{"compound": "Rb2LiCoCl6", "space_group": "P-3m1", "method": "GGA-PBEsol", "remark": "doubtful", "electron band mass [m_e]": 1.92}
{"compound": "SnHfGeSiO8", "space_group": "#44", "method": "GGA-PBEsol", "electron band mass [m_e]": 0.30}
{"compound": "ZnHgMg2S4", "space_group": "#121", "method": "OFR2", "electron band mass [m_e]": 0.20}
{"compound": "K4Bi3SbS4Se4", "space_group": "Cm", "method": "r²SCAN", "electron band mass [m_e]": 0.24}
{"compound": "Ca3SrGe2S8", "space_group": "#5", "method": "GLLB-SC", "electron band mass [m_e]": 0.63}
{"compound": "GaSiO3", "space_group": "#162", "method": "r²SCAN", "electron band mass [m_e]": 0.39}
{"compound": "CsClF6", "space_group": "R-3m", "method": "GGA-PBEsol", "remark": "doubtful", "electron band mass [m_e]": 2.37}
{"compound": "Na2TeF6", "space_group": "#149", "method": "LDA", "electron band mass [m_e]": 1.57}